Simulation summary

[MACE-MPA-0 (machine-learned potential)] TaNbO5 (P2/m), (001) biaxial strain, ε_∥ = +2.25%, ε_⊥ = 0 (remark: doubtful: it relaxed to a cell whose proportions differ from the given one's by over 8%): E_strain = 4.429 meV/atom, ⟨σ_∥⟩ (tension positive) = 1.713 GPa
[SevenNet-0 (machine-learned potential)] Hf4CN2 (Cmme), under biaxial strain of -0.8% in the (001) plane: E_strain = 1.721 meV/atom, ⟨σ_∥⟩ (tension positive) = -2.538 GPa
[CHGNet 0.3.0 (machine-learned potential)] GeSi2O6 (C222), -1.2% biaxial strain in the (001) plane: E_strain = 1.360 meV/atom, ⟨σ_∥⟩ (tension positive) = -1.198 GPa
[PET-OMat-S (machine-learned potential)] CuPt-ordered Ga2AsSb (R3m), under biaxial strain of -0.75% in the (0001) plane: E_strain = 1.113 meV/atom, ⟨σ_∥⟩ (tension positive) = -0.894 GPa
[PET-OMat-S (machine-learned potential)] WMo2Ni2 (C2/m), +1% [100] uniaxial strain: E_strain = 1.220 meV/atom, σ (uniaxial, tension positive) = 2.784 GPa
[CHGNet 0.3.0 (machine-learned potential)] InGaS2, 2D form, isotropic in-plane strain of +3%: E_strain = 6.907 meV/atom, average in-plane stress σ_2D (+ tensile, − compressive) = 1.122 N/m
[SevenNet-l3i5 (machine-learned potential)] ThOs2B2 (Fddd), (010) biaxial strain, ε_∥ = +1.5%, ε_⊥ = 0: E_strain = 9.816 meV/atom, ⟨σ_∥⟩ (tension positive) = 6.613 GPa
[PET-OMat-S (machine-learned potential)] LaYAl2O6 (I-42m), under biaxial strain of -2% in the (001) plane: E_strain = 9.103 meV/atom, ⟨σ_∥⟩ (tension positive) = -7.059 GPa